Computed values

formula & symmetry & method & net spin moment [μB/atom] \\
\hline
Ce$_3$Al$_2$I$_2$ & C2/m, no. 12 & r²SCAN+rVV10 & 0.65 \\
Rb$_2$K$_2$RuO$_4$ & C2/m, no. 12 & r²SCAN & 0.00 \\
Ca$_4$Pu$_3$TiN$_8$ & R$\bar{3}$m, no. 166 & r²SCAN & 0.75 \\
RbLaCuSe$_3$ & Cmcm, no. 63 & r²SCAN+rVV10 & 0.00 \\